Within HISS, a near-interface Si DB (three Si back bonds) with extra O in HfO2/Si(001) (in the silicon layer, 0.7 Å away from interface 2 with HfO2, bottom (001) face) (remark: one site in one model; the site was built around H, so may be tight; a lower structure may be missing; the passivant also bonds to other atoms; not checked against measurements) is found to have an energy of the passivation reaction with respect to free O2 molecules, for a Fermi level at the center of the Si bandgap (negative values exothermic) of -5.01 eV and a passivation ΔE (exothermic negative) for reaction with H2O giving off H2, Fermi level at gap center of silicon of -2.25 eV.